Computed values

| Formula | Symmetry | Theory | Result |
|---|---|---|---|
| NbCoMo4 | Cmmm | PBEsol | bulk modulus 240 GPa |
| tetragonal Sn₂SeS | I4₁/amd | AM05 | formation energy -0.46 eV/atom |
| rhombohedral MgCdO₂ | R3m | LDA | bulk modulus 118 GPa |
| rhombohedral InGa₄P₂Bi₃ | R3m | r2SCAN | lowest optical phonon at the zone centre (negative if imaginary) 25.85 cm⁻¹ |